{"compound": "NaSr4GdYAl(BO3)6", "space_group": "P1, No. 1", "method": "DFT-r2SCAN", "volume [Å³ per atom]": 11.8}
{"compound": "Ni15Zn12Al2As2", "space_group": "R-3m, No. 166", "system": "(0001) surface plane, slab: large", "method": "DFT-r2SCAN", "adsorption energy of H by r2SCAN [eV]": 0.26, "adsorption energy of CO by r2SCAN [eV]": -0.75, "adsorption energy of H less that of CO by r2SCAN [eV]": 1.00}
{"compound": "CaO2", "space_group": "I4/mcm", "method": "DFT-r2SCAN", "volume [Å³ per atom]": 11.4}
{"compound": "Ba2HfZrN4", "space_group": "P4/nmm, No. 129", "system": "(001) surface plane", "method": "DFT-r2SCAN", "surface energy [J/m²]": 0.59}